First-principles data

crystal	case	method	remark	¹⁷O quadrupolar coupling constant C_Q [MHz]	quadrupole asymmetry parameter η
InGaZnO4 with an amorphous structure	O atom (bonded to 1 In, 1 Ga and 2 Zn; 3.21 Å from the defect) at interstitial H (charge +1; as a hydroxyl; nearest metals Ga at 2.4 Å, Zn at 2.5 Å, Zn at 2.7 Å, Zn at 2.8 Å and Ga at 3.0 Å)	r²SCAN	such values missed their lab check; a learned potential made the glass	-3.18	0.39